Lu4As3Se in Cmmm / DFT-PBEsol / volume 21.9 Å³/atom
Zr3NiRuRhIn3 in P-6 / DFT-r2SCAN / modulus of elasticity in shear 41.5 GPa / elastic modulus 113 GPa